First-principles data

With HSE, we obtain for free-standing 2H-WS2 monolayer with an adsorbed W atom (remark: the same atoms are lower as another defect; not checked against measurements) a formation energy of the neutral defect relative to bulk bcc W of 6.71 eV, a formation energy at q = 0 under tungsten-rich conditions of 6.71 eV and a formation energy at q = 0 under sulfur-rich conditions of 9.46 eV.

With r2SCAN+rVV10, we obtain for S on Mo's site in free-standing monolayer MoS2 (2H) under 2% biaxial compression (remark: not checked against measurements) a formation energy when neutral (from α-S and bcc Mo) of 6.96 eV, a formation energy at q = 0 under molybdenum-rich conditions of 8.33 eV and a formation energy at q = 0 under sulfur-rich conditions of 4.23 eV.

With HSE, we obtain for substitutional defect N_Se in an unsupported 2H-WSe2 sheet one monolayer thick (remark: not checked against measurements) a neutral-state formation energy with gaseous N2 and solid selenium as the reference phases of 1.60 eV.